First-principles data

Calculations on Hf2Ta5Co6 (R-3m) with r2SCAN meta-GGA yield an average Bader charge of Hf of 1.16 e, an average Bader charge of Ta of 0.51 e and an average Bader charge of Co of -0.82 e.